Simulation summary

amorphous InGaO_x (In/Ga = 1/5), O atom (bonded to 3 Ga; 2.84 Å from the defect) at interstitial H (charge -1; as H on metal; nearest metals Ga at 1.6 Å, Ga at 2.9 Å, In at 3.4 Å, In at 3.4 Å and Ga at 3.5 Å) by HSE06 on r²SCAN geometries (remark: such values missed their lab check; a learned potential made the glass; usually not the lowest form at this charge) => quadrupole coupling C_Q of ¹⁷O 6.88 MHz
monoclinic ZrO₂, pair made of a Ti atom occupying a Zr lattice site and a native O interstitial, charge +1, spin 1/2, about C1 symmetry, nucleus: Ti with 7 O at 1.87 to 2.35 Å, part of the defect, 2.98 Å from the atom with the most spin by DD-PBE0 on HSE06 geometries (remark: transition-metal guests' couplings missed their lab check) => isotropic ⁴⁷Ti hyperfine coupling a 0.67 MHz, axial ⁴⁷Ti hyperfine coupling b (A∥ = a + 2b) 0.10 MHz
InGaZnO4 in P2/m, Rh on Ga's site, Ga and Zn ordered in rows, charge 0, spin 1, about Cs symmetry, nucleus: Zn with 4 O at 1.97 to 1.99 Å, 3.36 Å from the atom with the most spin, mean of 2 alike by PBEsol on HSE06 geometries => quadrupole coupling eQVzz/h of ⁶⁷Zn 5.79 MHz, net spin on the atom (in its Voronoi cell) 0.015 electrons
sublimation 1/2 Li2(C11H26N3)2(s) → LiC11H26N3(g) (C11H26N3 has SMILES CN(C)CCN(C)CC[N-]C(C)(C)C), molecular crystal, SG P21/c, 4 f.u./primitive cell, disordered structure treated as ordered by PBE0-D4//rev-vdW-DF2 (remark: the same calculation in rev-vdW-DF2 missed its lab check on differences between like compounds) => static sublimation energy (no vibrations) 124.5 kJ/mol, sublimation enthalpy at 298 K (estimated as the static energy minus 2RT) 119.5 kJ/mol
splitting of Al(CH₃)₃* into Al(CH₃)₂* and CH₃* on the (111) face of rhodium with preadsorbed chlorine at 6.0 × 10¹⁴ cm⁻², surface cell area 1.01 nm² by RPBE//rev-vdW-DF2 (remark: the layer rearranges into a higher form than its reference, and a lower one may exist; any barrier to entering the layer is left out) => energy of the transition state relative to the gas-phase reactant 0.25 eV
loss of one H atom from adsorbed CH₃CH₂OH to the Mo(110) surface, leaving CH₃CH₂O* and H*, at a CO precoverage of 10.7 per nm², surface cell area 1.12 nm² by rev-vdW-DF2 (remark: this method missed its lab check on clean surfaces' barriers; any barrier to entering the layer is left out) => energy of the transition state relative to the gas-phase reactant -0.02 eV
α-quartz SiO2 in P3221, S on O's site next to Zr on Si's site, charge -1, spin 1/2, about C1 symmetry, nucleus: Si with 4 O at 1.60 to 1.62 Å, 5.05 Å from the atom with the most spin by PBEsol on HSE06 geometries => net spin on the atom (in its Voronoi cell) 0.005 electrons
O interstitial near the Al₂O₃/GaN(0001) interface, 5.9 Å into the GaN from interface 1, the Ga face, (0001), of GaN against Al2O3, bonded to 4 Ga at charge +2, bonded to 3 Ga + 1 N at charge 0 by HSE06 (remark: one site in one model; shallow levels aren't counted; includes a wider rearrangement of the stack; the defect moves or rebonds away from this site) => stable charge with the Fermi level at the VBM of GaN 2 e, stable charge with the Fermi level at the CBM of GaN 0.00 e
Ta₂N in No. 164, isolated [10-10] nanowire with a diameter of 0.62 nm, made, 12-atom Ta₈N₄ repeat unit, axial transport at 300 K by PBEsol + non-self-consistent spin-orbit coupling on rescaled r²SCAN geometries (remark: not checked against measurements; run without spin, though it may be magnetic) => ballistic conductance (Fermi level shifted by -0.2 eV) 0.386 G₀, ballistic conductance (Fermi level shifted by -0.1 eV) 2.10 G₀, ballistic conductance (Fermi level shifted by +0.1 eV) 3.32 G₀, ballistic conductance (Fermi level shifted by +0.2 eV) 2.31 G₀
gas-phase dissociation InCl2(SMe)⁺ → InCl2 + SMe⁺ (rearranged) by ωB97M-V//ωB97X-D3(BJ) (remark: not checked against measurements) => dissociation energy at 0 K 1.46 eV
near-interface H interstitial in the o-HfO₂(100)/a-Al₂O₃ stack, 6.3 Å into the orthorhombic HfO2 from interface 2, bonded to 1 O at charge +1, bonded to 2 Hf at charge -1, Fermi level at the VBM of orthorhombic HfO2, against H2 molecules by HSE06 (remark: one site in one model; its depth differs with its charge; not checked against measurements) => formation energy (charge +1) -2.82 eV
H-terminated Si(100)-(2×1) (one H per dimer atom), band of the C-C stretch of CH3 bonded to C (mixed with the skeletal bend at C bonded to three C and Hf; 2 modes per cell) at the reacting site after the step Si-H* + Hf(MeCp)2Me(OMe) → Si-Hf(MeCp)2(OMe)* + CH4, cell area 1.2 nm² by r²SCAN+rVV10 (remark: not checked against measurements; the product may have lower forms) => infrared intensity (per cell, field normal to the surface) 0.2 km/mol
bare (10-10) face of GaN, C atom (bonded to H and 2 C, and to N of the surface) of intact adsorbed RuCp2, areal coverage of 1.01 per square nanometer by r²SCAN+rVV10 (remark: partly dissociated, with a bond stretched by over 18%) => bond length C-H 1.13 Å, bond length C-C 1.52 Å, bond length C-N (to the surface) 1.48 Å, height above the adsorbate-free surface's top heavy atom 1.4 Å
TiN in No. 225, freestanding 1.06 nm (100) film, thickness: 5 atomic layers, top-side adsorbate: ordered Cl at 5.6 atoms/nm², temperature: 300 K, transport direction: [011] by RPBE on rescaled r²SCAN geometries (remark: not checked against measurements) => ballistic conductance per width 15.3 G₀/nm, ballistic conductance per cross-sectional area 1.11 ×10¹⁵ S/m², ratio to the bulk's ballistic conductance per area 0.902, ratio to the bulk's conductivity (at the same constant relaxation time) 0.785, ratio to the clean film's ballistic conductance (along the same crystal direction) 0.880
alpha-GeSe in No. 62, P atom occupying a Se lattice site, chemical potentials referenced to the elemental phases by HSE06 (remark: not checked against measurements) => formation energy with Fermi level at valence band top (charge 0) 1.51 eV
monoclinic HfO₂ in No. 14, pair made of a Lu atom occupying a Hf lattice site and a Nb atom occupying a Hf lattice site, charge -1, spin 1/2, about C1 symmetry, nucleus: Hf with 7 O at 2.04 to 2.24 Å, 3.41 Å from the atom with the most spin by HSE06 (remark: hardly checked against measurements for such a metal; the isotropic part lacks core polarization) => isotropic ¹⁷⁷Hf hyperfine coupling a 18.2 MHz, axial ¹⁷⁷Hf hyperfine coupling b (A∥ = a + 2b) 0.40 MHz
In-Ga-Zn oxide (amorphous, 2:1:3 metal atomic ratio), O atom (bonded to 4 Zn; 2.99 Å from the defect) at an O vacancy (charge +2; the missing O was bonded to 1 In, 1 Ga and 2 Zn; nearest metals Zn at 2.1 Å, Zn at 2.3 Å, In at 2.4 Å, Ga at 2.4 Å and Zn at 3.3 Å) by r2SCAN (remark: such values missed their lab check; a learned potential made the glass) => quadrupole coupling C_Q of ¹⁷O -1.82 MHz, field-gradient asymmetry η 0.71
amorphous InZnO_x (In/Zn = 1/5), O atom (bonded to 4 Zn at 1.99 to 2.06 Å), defect-free, melt-quenched sample 6 by LAK on r²SCAN geometries (remark: such values missed their lab check; a learned potential made the glass) => quadrupole coupling C_Q of ¹⁷O -3.13 MHz
cyclo-C(CH₂CH₃)(O)CHCHCHCH adsorbed on Ir(100) by rev-vdW-DF2 (remark: this method missed its lab check) => formation energy (against CH4(g), H2O(g) and H2(g)) 4.89 eV
protonolysis reaction Ta(CH₃)₃Cl₂(g) + HCOOH(g) → Ta(HCOO)(CH₃)₃Cl(g) + HCl(g) by r²SCAN-D4//ωB97X-D3(BJ) (remark: the same calculation in ωB97M-V missed its lab check on transition metals' reaction enthalpies) => reaction enthalpy at 298 K 16.2 kJ/mol
Si-N bond scission by aqueous HF in SiF₃-NHSiH₃ (a model cluster for Si3N4), no additional explicit H2O molecules, 1 mol/L etchant, associative route by r²SCAN-D4/SMD//B3LYP-D4 (remark: this method missed its lab check) => Gibbs energy of the reactant complex relative to the separated reactants (25 °C) 17.6 kJ/mol, Gibbs energy of the first transition state relative to the separated reactants (Si-F forms and H transfer, 25 °C) 71.3 kJ/mol, Gibbs energy of the intermediate relative to the separated reactants (adduct, 25 °C) -58.8 kJ/mol, Gibbs energy of the product complex relative to the separated reactants (25 °C) -22.8 kJ/mol
the reaction SiBr2Cl2* → SiBrCl2* + Br* on Si-terminated ZrSi2(021) (axes c < a < b) by RPBE//rev-vdW-DF2 (remark: DFT didn't follow the whole path) => energy of the transition state relative to the gas-phase reactant 0.86 eV
fluorinated α-Al₂O₃(0001) with 15.3 F/nm², ligand transfer F* + Al(CH3)3 → CH3* + AlF(CH3)2, which hands CH3 to a top Al atom (originally bonded to 3 O and 3 F; already with 1 CH3 in place of as many F), 1.37 nm² surface cell by rev-vdW-DF2//r²SCAN+rVV10 (remark: r2SCAN+rVV10 missed its lab check on barriers; a surface atom is also pulled from its site; other bonds change too; the product has a lower form) => overall barrier (largest rise from any state to a later one, desorption included) 2.69 eV
RuSi in No. 221, under (001)[100] shear, all other stress components relaxed by r2SCAN => true shear stress (at 1.4% shear strain) 1.06 GPa, true shear stress (at 3.5% shear strain) 2.95 GPa, true shear stress (at 7% shear strain) 6.60 GPa, true shear stress (at 10.5% shear strain) 10.4 GPa
gaseous LaCl3(py), name: trichloro(pyridine)lanthanum by ωB97M-V//ωB97X-D3(BJ) (remark: not checked against measurements) => vertical ionization energy 10.53 eV, adiabatic ionization energy 9.40 eV, vertical electron affinity 0.80 eV, adiabatic electron affinity 1.43 eV, anion vertical detachment energy 1.83 eV
gaseous SiH2(OEt), name: ethoxodihydridosilicon by G0W0@ωB97X-D3(BJ)//ωB97X-D3(BJ) (remark: not checked against measurements) => binding energy of occupied level 7 (counted from the highest, with levels of like energy grouped) 14.8 eV, binding energy of occupied level 8 (counted from the highest, with levels of like energy grouped) 15.4 eV, binding energy of occupied level 9 (counted from the highest, with levels of like energy grouped) 15.7 eV, binding energy of occupied level 10 (counted from the highest, with levels of like energy grouped) 16.6 eV, binding energy of occupied level 11 (counted from the highest, with levels of like energy grouped) 18.0 eV, binding energy of occupied level 12 (counted from the highest, with levels of like energy grouped) 18.3 eV
transition state of the gas-phase ligand exchange Rh(MeCp)(chd) + AlCl3 → Rh(chd)Cl + Al(MeCp)Cl2, singlet path, step 1 of 2; chd: 1,3-cyclohexadiene by ωB97X-D3(BJ) => Rh-C distance (bond that the reaction breaks) 2.18 Å, Rh-C Mayer bond order (bond that the reaction breaks) 1.21, Al-Cl distance (bond that the reaction breaks) 2.16 Å, Al-Cl Mayer bond order (bond that the reaction breaks) 0.91, Rh-Cl distance (bond that the reaction forms) 2.81 Å, Rh-Cl Mayer bond order (bond that the reaction forms) 0.23
Hf substituted for a single top-layer Si atom at the Mo/Si-terminated (110) face of the tetragonal phase of MoSi₂ by rev-vdW-DF2 (remark: this method missed its lab check on pure metals) => substitution energy (Hf taken from solid Hf, Si returned to solid Si) 0.03 eV, segregation energy (from the like site 4.5 Å deep, negative if this site is favored) -1.48 eV
bare (010) facet of the β polymorph of Ga₂O₃, ordered monolayer of the sulfonic acid C4H10O3S (R-SO3H → RSO3* + H*, R = butyl, H* on a surface anion), molecular coverage 1.46 nm⁻², 1 per periodic cell by rev-vdW-DF2 (remark: this kind of calculation missed its lab check; such tilts were far too large) => tilt of the tails from the surface normal 82 degrees
amorphous In₂O₃, In atom (bonded to 6 O at 2.10 to 2.35 Å), defect-free, melt-quenched sample 7 by LAK on r²SCAN geometries (remark: such values missed their lab check, which had only other elements; a learned potential made the glass) => quadrupole coupling C_Q of ¹¹⁵In -231 MHz
a-Ir₅₄Ta₃₆N₁₀, quenched from the melt by r²SCAN on PBEsol geometries (remark: a learned potential made the glass) => rough share of the projected density of states at the Fermi level (on Ir) 63 %, rough share of the projected density of states at the Fermi level (on Ta) 35 %, rough share of the projected density of states at the Fermi level (on N) 2 %
reaction Al(CH3CH(CH2)CH3)* + H* → Al* + CH3CH(CH3)CH3* on Al-terminated D023-ZrAl3(110) by r²SCAN+rVV10//rev-vdW-DF2 (remark: this method puts whole depositions too far uphill) => reaction energy (each species adsorbed separately) -0.13 eV